Simulation summary

CrB-type yttrium monosilicide, (100) plane strained biaxially by +1.5% by r²SCAN -> maximum first-shell bond length around silicon 2.529 Å, (100) out-of-plane strain -0.908 %